Simulation summary

| compound | space group | functional | asymptotic Curie temperature [K] |
|---|---|---|---|
| AgCoIrF₆ | P3̄1c, no. 163 | r2SCAN+U | -0.84 |